crystal  symmetry  method  result
BiPtI  R-3m  r2SCAN+rVV10  net spin moment 0.00 μB per atom
SnIn2GeSe2  R3m  r2SCAN+rVV10  V/N 29.4 Å3/atom